Calculated properties

Q: What does ωB97M-V//r2SCAN+rVV10 give for the reaction O-H* + Ru(PhEt)(Et-chd) → O-Ru(PhEt)(Et-chd·H)* (Ru(PhEt)(Et-chd) = (1-ethyl-1,4-cyclohexadiene)(ethylbenzene)ruthenium) at a full inhibitor layer of (dimethylamino)trimethylsilane (bound by SiMe3(NMe2) + H* → SiC3H9* + C2H7N; 0.7 per nm²) on methylated amorphous SiO2 (a model of SiOCH), with 2.8 Si-CH3 and 1.4 OH per nm² (1.45 nm² cell) (remark: not checked against measurements; a spectator ligand has slipped on or left its metal; crowded by its periodic images; one patch of a glass that a learned potential made; the slab may have a lower form)?
A: The activation energy Ea referenced to the adsorbed state is 2.39 eV.

Task: estimate the DFT-r2SCAN result for an In atom (neighbours O at 2.10, 2.11, 2.15, 2.19 and 2.22 Å; nearest metal Ga at 3.01 Å; 7.28 Å from the defect) at an O vacancy holding one H (charge 0; as H on metal; the missing O was bonded to 1 Ga and 3 Zn; nearest metals Ga at 1.6 Å, Zn at 1.8 Å, Zn at 2.2 Å, Zn at 3.7 Å and Zn at 3.8 Å) in low-density a-InGaZnO₄ (ρ = 4.75 g/cm³) (remark: a learned potential made the glass; this form is never the stable one in HSE06).
Answer: atomic s spin population ρs in the PAW sphere 0.003 electrons, p-electron spin moment of the atom within its PAW sphere 0.001 electrons and d component of the site-projected spin magnetisation (PAW sphere) 0.000 electrons

Task: estimate the DFT-PBEsol result for the O atom occupying a grain-boundary interstice in hcp Ru, asymmetric 77° boundary, (9 -5 -4 -3)/(-3 8 -5 -7) (site ranked 2 of 116 from the most stable by a learned potential, 1.09 solute atoms per nm²) (remark: not checked against measurements).
Answer: ΔE_seg (reference: solute at its most stable site in bulk Ru, negative = favourable) -2.43 eV